Computed values

Zr2ZnSi (010) in Amm2, 5.7 Å thick layer by rev-vdW-DF2 -> work function 4.07 eV
Li2RuBr6 in P-31m, sheet, 1 layer by DFT-LDA -> work function 6.51 eV